DFT results

Q: What does LDA give for nitrogen (P1̄) (+1.5% uniaxial strain along [010], other dimensions held)?
A: The mean electron mass is 1.36 electron masses.

Task: estimate the SCAN result for RaMnTeO₆ (P312).
Answer: mean electron mass 0.95 electron masses

Task: estimate the rev-vdW-DF2 result for Bi₂OS₂ (P4/nmm) (-2.25% biaxial strain in the (001) plane, other dimensions held).
Answer: mean electron mass 0.22 electron masses

Q: What does HSE give for Cu₃BrI₂ (Imm2)?
A: The mean electron mass is 0.20 electron masses.

Task: estimate the r²SCAN result for MgSc₂GeO₆ (R3).
Answer: mean electron mass 0.94 electron masses

Task: estimate the LDA result for C₁₂H₁₄Cl₄N₄O₂Pt (P1̄).
Answer: mean electron mass 2.74 electron masses

Q: What does mBJ give for NaCaHfNbO₆ (F4̄3m) (on the lattice of NaSrHfNbO6)?
A: The mean electron mass is 0.69 electron masses.

Task: estimate the r²SCAN+D3(BJ) result for tin monoxide (Cmce) (at 2 GPa).
Answer: mean electron mass 0.28 electron masses